Simulation summary

Crystal & Case & Method & Remark & Result \\
\hline
SiO$_2$ (amorphous, surface OSiMe3: 2.1 nm⁻², surface OH: 2.1 nm⁻²) & band of the rock of CH3 bonded to Si (mixed with the bend of OH bonded to Si; antisymmetric Si-C stretch of CH3 bonded to Si; the highest in wavenumber of 3 such; 11 modes per cell), cell area 1.5 nm² & PBEsol & not checked against measurements; one small patch, and a learned potential made the glass; rough, from few k-points & infrared intensity (per cell, summed over both in-plane directions) 1200 km/mol \\
β-Si$_3$N$_4$(0001) surface terminated with 6.0 NH$_2$ and 6.0 NH per nm² & band of the N-H stretch of weakly hydrogen-bonded NH bonded to two Si (one mode per cell) at the reacting site before the step N-H* + SiMe3Cl → N-SiMe2Cl* + CH4, cell area 1.5 nm² & HSE06-D3(BJ) & not checked against measurements & infrared intensity (per cell, field normal to the surface) 12 km/mol \\
otherwise H-passivated (110) surface of Ge & band of the umbrella of SiH3 bonded to Ge (one mode per cell) at the reacting site after the step SiH4(g) → SiH3* + H* (at two bonded surface atoms (bare Ge and bare Ge)), cell area 1.4 nm² & rev-vdW-DF2 & not checked against measurements; the product may have lower forms & infrared intensity (per cell, field normal to the surface) 98 km/mol \\
clean Si(111)-2×2 with adatoms & band of the wag of PH2 bonded to Si (one mode per cell) at the reacting site after the step PH3(g) → PH2* + H* (at an adatom and the nearest rest atom (bare Si and bare Si)), cell area 1.5 nm² & PBEsol & not checked against measurements; the product may have lower forms & infrared intensity (per cell, field normal to the surface) 0.1 km/mol \\
OH-terminated α-Al$_2$O$_3$(0001) with 15.3 bridging OH nm⁻² & band of the bend of OH bonded to two Al and Hf (the lower in wavenumber of 2 such; one mode per cell) at the reacting site after the step O-H* + HfI4 → O-HfI3* + HI, cell area 1.4 nm² & PBEsol & not checked against measurements; the product may have lower forms & infrared intensity (per cell, field normal to the surface) 63 km/mol \\
hydroxylated m-HfO$_2$(001) surface at a bridging OH coverage of 7.6 nm⁻² & band of the bend of OH bonded to two Hf (the 3rd highest in wavenumber of 3 such; 2 modes per cell) at the reacting site after the step O-H* + SiMe3(NMe2) → O-SiMe3* + HNMe2, cell area 1.1 nm² & PBEsol & not checked against measurements; the product may have lower forms & infrared intensity (per cell, field normal to the surface) 10 km/mol \\
hydroxylated m-ZrO$_2$($\bar{1}$11) surface at a bridging OH coverage of 4.5 nm⁻² & band of the O-H stretch of OH bonded to two Zr (the higher in wavenumber of 2 such; one mode per cell) at the reacting site after the step O-H* + MoO2Cl2 → O-MoO2Cl* + HCl, cell area 1.3 nm² & PBEsol & not checked against measurements; the product may have lower forms & infrared intensity (per cell, field normal to the surface) 20 km/mol \\
bare AlN(10-10) & band of the umbrella of CH3 bonded to Si (mixed with the umbrella of CH3 bonded to Al and Si; 2 modes per cell) at the reacting site after the step SiMe3(NMe2) → SiMe3* + NMe2*, cell area 0.9 nm² & rev-vdW-DF2 & not checked against measurements; the product may have lower forms & infrared intensity (per cell, field normal to the surface) 3.0 km/mol \\